Q: What does GFN1-xTB (tight binding) give for orthorhombic TlGaAl3As5 (space group Imm2)?
A: The K_0 is 53 GPa.

Task: estimate the PET-MAD-S 1.6 (machine-learned potential) result for tetragonal SrPd2Au4 (space group I4/mmm).
Answer: K_0 102 GPa

Q: What does MACE-MPA-0 (machine-learned potential) give for hexagonal Nb4B2SnS (space group P-6m2)?
A: The K_0 is 145 GPa.

Task: estimate the MACE-MPA-0 (machine-learned potential) result for triclinic LiAgZnSiSe3Te (space group P1).
Answer: K_0 37 GPa

Q: What does PET-MAD-S 1.6 (machine-learned potential) give for rhombohedral Cd2Zn3Al (space group R-3m)?
A: The K_0 is 71 GPa.

Task: estimate the PET-MAD-S 1.6 (machine-learned potential) result for WPt2Cu (space group Pmmm).
Answer: K_0 226 GPa

Task: estimate the GGA-PBEsol result for Ni5AuPd2 (space group Cmmm).
Answer: K_0 208 GPa

Q: What does GGA-PBEsol give for tetragonal YRu2GeSi (space group I4mm)?
A: The K_0 is 155 GPa.

Q: What does PET-OMat-S+D3(BJ) (machine-learned potential) give for orthorhombic K2Li2TiTe4 (space group C222)?
A: The K_0 is 17 GPa.

Q: What does PET-OMat-S (machine-learned potential) give for rhombohedral LaAuPdIn (space group R3m)?
A: The K_0 is 71 GPa.

Q: What does GGA-PBEsol give for trigonal BaScMg2In2 (space group P-3m1)?
A: The K_0 is 39 GPa.

Q: What does GGA-PBEsol give for KNa5H4F2 (space group Cmmm)?
A: The K_0 is 29 GPa.

Q: What does SevenNet-l3i5 (machine-learned potential) give for monoclinic PtAg2Cu3 (space group P2/m)?
A: The K_0 is 145 GPa.

Q: What does MACE-MPA-0 (machine-learned potential) give for cubic In4Au4BiSb3 (space group P-43m)?
A: The K_0 is 58 GPa.

Q: What does GGA-PBEsol give for monoclinic Sr9PN5 (space group Cm)?
A: The K_0 is 45 GPa.

Q: What does PET-MAD-S 1.6 (machine-learned potential) give for LaCuGa2Al4 (space group P4/mmm)?
A: The K_0 is 82 GPa.

Q: What does GGA-PBEsol give for orthorhombic LaAuO3 (space group Ama2)?
A: The K_0 is 114 GPa.

Task: estimate the HSE06 hybrid DFT result for monoclinic ordered HfPtZn0.5Hg0.5 (space group C2/m).
Answer: K_0 166 GPa

Task: estimate the PET-OMat-S (machine-learned potential) result for tetragonal CaNi2Zn2 (space group I4/mmm).
Answer: K_0 81 GPa

Q: What does GGA-PBEsol give for tetragonal CaZr2Pd2 (space group I4/mmm)?
A: The K_0 is 94 GPa.

Q: What does GGA-PBEsol give for orthorhombic ordered Hg0.75Zn0.25Se0.25S0.25Te0.5 (space group Amm2)?
A: The K_0 is 50 GPa.

Q: What does PET-OMat-S (machine-learned potential) give for rhombohedral TlYTe2 (space group R3m)?
A: The K_0 is 30 GPa.

Q: What does PBEsol+SOC give for RbY2TlS4 (space group P-6m2)?
A: The K_0 is 49 GPa.

Q: What does HISS give for triclinic CsYIn2BrCl5 (space group P1)?
A: The K_0 is 7 GPa.

Q: What does GGA-PBEsol give for tetragonal SrAl2GaSi (space group I4mm)?
A: The K_0 is 62 GPa.

Q: What does GGA-PBEsol give for hexagonal VMo2AlC2 (space group P63/mmc)?
A: The K_0 is 241 GPa.

Q: What does PET-OMat-S (machine-learned potential) give for MoNiAl (space group Imma)?
A: The K_0 is 204 GPa.

Task: estimate the PET-MAD-S 1.6 (machine-learned potential) result for Y2Zr2ZnCd3 (space group I4mm).
Answer: K_0 72 GPa

Task: estimate the GGA-PBEsol result for Ca6Te2S3Se (space group C2).
Answer: K_0 50 GPa

Q: What does PET-OMat-S (machine-learned potential) give for tetragonal ordered AgI0.25Cl0.25Br0.5 (space group I-4)?
A: The K_0 is 28 GPa.

Task: estimate the MACE-MPA-0 (machine-learned potential) result for orthorhombic CrMoRu (space group Imma).
Answer: K_0 314 GPa

Task: estimate the r2SCAN meta-GGA result for Hf2Sn (space group I4/mmm).
Answer: K_0 121 GPa